Computed values

Formula, Symmetry, System, Theory, Density of states within about 0.4 eV of the Fermi energy [states/eV per atom]
InRu3Nb2, "P4/mmm, No. 123", "Ru_In[0] center, 24-atom cell", rev-vdW-DF2, 0.900